Calculated properties

At the r²SCAN level, the (201) surface of La3GaO6 in Cmc21 shows a surface energy per unit area of 1.10 J/m².
According to r²SCAN, the (221) surface of Li2ZnGa in F-43m has a surface energy per unit area of 0.89 J/m².
According to r²SCAN, a (1 1̄ 0) slab of Li₇AlGe₂P₆ in P1 (remark: may be polar) has a surface energy per unit area of 0.60 J/m².
According to r²SCAN, a (1 1 4) slab of ErScZr₂Ru₄ in P4mm has a surface energy per unit area of 2.22 J/m².
At the r²SCAN level, the (210) surface of Dy3PbC in Pm-3m shows a surface energy per unit area of 1.36 J/m².
According to r²SCAN, a (1 5 0) slab of SrAuAl₄ in Cmcm (remark: perhaps lowered by a distortion) has a surface energy per unit area of 0.87 J/m².
At the r2SCAN+rVV10 level, a (1 1 3) slab of Ta₃W₄GeSi₁₃ in C2 shows a surface energy per unit area of 2.22 J/m².
At the r²SCAN level, a (1 0 0) slab of CoAl(BO₃)₂ in P2/c (spin polarisation off) shows a surface energy per unit area of 1.20 J/m².
According to r2SCAN+rVV10, a (3 3 1̄) slab of Cd₃Se₂S in Cc has a surface energy per unit area of 0.51 J/m².
According to r²SCAN, the (301) surface of Li2Pd5In2 in P4/mmm has a surface energy per unit area of 1.07 J/m².
According to r²SCAN, a (101̄1) slab of carborundum in P6₃/mmc (remark: may be polar) has a surface energy per unit area of 2.53 J/m². Measurements on SiC (phase not stated) find a mean surface energy of 2.8 J/m² (ceramic).
According to r²SCAN, a (101̄1) slab of V₂Mo₃ in R3̄m has a surface energy per unit area of 3.40 J/m².
According to r²SCAN, a (2 1 1) slab of RuPtAl₂ in P4/mmm has a surface energy per unit area of 2.30 J/m².
At the r²SCAN level, a (0001) slab of Mg₂Al₂O₅ in P3̄m1 shows a surface energy per unit area of 0.10 J/m².
At the r2SCAN+rVV10 level, the (011) surface of K2NaAgAl4S8 in P21/c (remark: may be polar) shows a surface energy per unit area of 0.69 J/m².
At the r²SCAN level, a (022̄1) slab of Cs₃Hf₃Ge₃SbO₁₆ in R3m shows a surface energy per unit area of 0.81 J/m².